| formula | space group | system | theory | remark | result |
|---|---|---|---|---|---|
| TaN (tantalum(III) nitride) | P-62m | interstitial fluorine (F_i) diffusion, migration through the N site with F kicking out its occupant, in the [001] direction of maximum diffusivity | PBEsol + harmonic transition-state theory on rescaled r2SCAN geometries and vibrations | not checked against measurements; a lower path may have been missed | log10 of the diffusivity in m²/s (100 °C) -65.3; log10 of the diffusivity in m²/s (400 °C) -38.8; log10 of the diffusivity in m²/s (800 °C) -26.5; activation energy of diffusion (Arrhenius slope at 400 °C) 4.40 eV; log10 of the diffusion prefactor D0 in m²/s (400 °C) -5.8 |
| RuSi (ruthenium monosilicide) | Pm-3m | interstitial sulfur (S_i) diffusion | r2SCAN+rVV10 + harmonic transition-state theory on rescaled r2SCAN geometries and vibrations | not checked against measurements; the small cell strains the interstitial, raising its energy; the small cell strains the saddle, raising its energy; most of the impurity would be trapped at vacancies, so a measured diffusivity would be lower | log10 of the diffusivity in m²/s (100 °C) -21.7; log10 of the diffusivity in m²/s (400 °C) -15.1; log10 of the diffusivity in m²/s (800 °C) -12.1; activation energy of diffusion (Arrhenius slope at 400 °C) 1.08 eV; log10 of the diffusion prefactor D0 in m²/s (400 °C) -7.0 |
| CuAl2 (copper dialuminide) | I4/mcm | interstitial helium (He_i) diffusion, parallel to [001], where diffusion is fastest | r2SCAN + harmonic transition-state theory | not checked against measurements; most of the impurity would be trapped at vacancies, so a measured diffusivity would be lower | log10 of the diffusivity in m²/s (100 °C) -14.4; log10 of the diffusivity in m²/s (400 °C) -10.8; log10 of the diffusivity in m²/s (800 °C) -9.1; activation energy of diffusion (Arrhenius slope at 400 °C) 0.60 eV; log10 of the diffusion prefactor D0 in m²/s (400 °C) -6.3 |
| Co (cobalt metal) | P63/mmc | interstitial hydrogen (H_i) diffusion, ferromagnetic, no tunneling, in the slowest direction, nearly isotropic | r2SCAN + harmonic transition-state theory on rescaled RPBE geometries and vibrations | the same calculation in RPBE missed its lab check on activation energies; this functional tends to overestimate metals' moments | log10 of the diffusivity in m²/s (100 °C) -14.6; log10 of the diffusivity in m²/s (400 °C) -10.8; log10 of the diffusivity in m²/s (800 °C) -9.1; activation energy of diffusion (Arrhenius slope at 400 °C) 0.62 eV; log10 of the diffusion prefactor D0 in m²/s (400 °C) -6.2 |
| one additional F atom incorporated in an amorphous Ti42Si8N50 matrix | - | ensemble average over cells, tunneling effects ignored | RPBE + harmonic transition-state theory on rescaled r2SCAN geometries and vibrations | not checked against measurements; a most stable site has a host atom moved to another place, and a lower one may have been missed; mostly host atoms move at a saddle, so the prefactor is poor; for H in metallic glasses such barriers are mostly above the measured ones; a learned potential made the glass; may be off by several orders of magnitude | log10 of the diffusivity in m²/s (25 °C) -49.2; log10 of the diffusivity in m²/s (100 °C) -40.7; log10 of the diffusivity in m²/s (400 °C) -25.7 |
| RuAl (ruthenium monoaluminide) | Pm-3m | interstitial phosphorus (P_i) diffusion | r2SCAN + harmonic transition-state theory | not checked against measurements; most of the impurity would be trapped at vacancies, so a measured diffusivity would be lower | log10 of the diffusivity in m²/s (100 °C) -11.1; log10 of the diffusivity in m²/s (400 °C) -9.0; log10 of the diffusivity in m²/s (800 °C) -8.0; activation energy of diffusion (Arrhenius slope at 400 °C) 0.35 eV; log10 of the diffusion prefactor D0 in m²/s (400 °C) -6.4 |
| an extra F atom in amorphous Ti35Al15N50 | - | mean over cells, no tunneling | PBEsol + harmonic transition-state theory on rescaled r2SCAN geometries and vibrations | not checked against measurements; the glass itself settled at a saddle, which makes this unsure; a most stable site has a host atom moved to another place, and a lower one may have been missed; for H in metallic glasses such barriers are mostly above the measured ones; a learned potential made the glass; may be off by several orders of magnitude | log10 of the diffusivity in m²/s (25 °C) -50.5; log10 of the diffusivity in m²/s (100 °C) -41.7; log10 of the diffusivity in m²/s (400 °C) -26.1 |
| one additional O atom incorporated in an amorphous TaC matrix | - | ensemble average over cells, tunneling effects ignored | PBEsol + harmonic transition-state theory on rescaled r2SCAN geometries and vibrations | not checked against measurements; the glass itself settled at a site, which makes this unsure; a most stable site has a host atom moved to another place, and a lower one may have been missed; for H in metallic glasses such barriers are mostly above the measured ones; a learned potential made the glass; may be off by several orders of magnitude | log10 of the diffusivity in m²/s (25 °C) -63.5; log10 of the diffusivity in m²/s (100 °C) -52.1; log10 of the diffusivity in m²/s (400 °C) -31.8 |
| TiSi2 (titanium disilicide) | Fddd | interstitial bromine (Br_i) diffusion, in its stable configuration Br displaces one Si atom and occupies its site, shortest axis a, longest axis c, slowest diffusion, along [010] | r2SCAN+rVV10 + harmonic transition-state theory on rescaled r2SCAN geometries and vibrations | not checked against measurements; the small cell strains the saddle, raising its energy; most of the impurity would be trapped at vacancies, so a measured diffusivity would be lower | log10 of the diffusivity in m²/s (100 °C) -39.8; log10 of the diffusivity in m²/s (400 °C) -25.4; log10 of the diffusivity in m²/s (800 °C) -18.7; activation energy of diffusion (Arrhenius slope at 400 °C) 2.39 eV; log10 of the diffusion prefactor D0 in m²/s (400 °C) -7.4 |
| TiN (titanium(III) nitride) | Fm-3m | interstitial fluorine (F_i) diffusion | RPBE + harmonic transition-state theory on rescaled r2SCAN geometries and vibrations | not checked against measurements; most of the impurity would be trapped at vacancies, so a measured diffusivity would be lower | log10 of the diffusivity in m²/s (100 °C) -18.8; log10 of the diffusivity in m²/s (400 °C) -13.0; log10 of the diffusivity in m²/s (800 °C) -10.4; activation energy of diffusion (Arrhenius slope at 400 °C) 0.95 eV; log10 of the diffusion prefactor D0 in m²/s (400 °C) -5.9 |
| NiAl | Pm-3m | Br migration by the interstitial mechanism | PBEsol + harmonic transition-state theory on rescaled r2SCAN geometries and vibrations | not checked against measurements; the small cell strains the interstitial, raising its energy; the small cell strains the saddle, raising its energy; most of the impurity would be trapped at vacancies, so a measured diffusivity would be lower | log10 of the diffusivity in m²/s (100 °C) -12.3; log10 of the diffusivity in m²/s (400 °C) -10.0; log10 of the diffusivity in m²/s (800 °C) -8.9; activation energy of diffusion (Arrhenius slope at 400 °C) 0.38 eV; log10 of the diffusion prefactor D0 in m²/s (400 °C) -7.2 |
| TiAl (titanium monoaluminide) | P4/mmm | interstitial hydrogen (H_i) diffusion, quantum tunneling not included, direction of highest diffusivity, lying in the (001) plane | PBEsol + harmonic transition-state theory on rescaled r2SCAN geometries and vibrations | not checked against measurements; run without spin, though r2SCAN would give the crystal moments | log10 of the diffusivity in m²/s (100 °C) -14.1; log10 of the diffusivity in m²/s (400 °C) -10.6; log10 of the diffusivity in m²/s (800 °C) -8.9; activation energy of diffusion (Arrhenius slope at 400 °C) 0.59 eV; log10 of the diffusion prefactor D0 in m²/s (400 °C) -6.1 |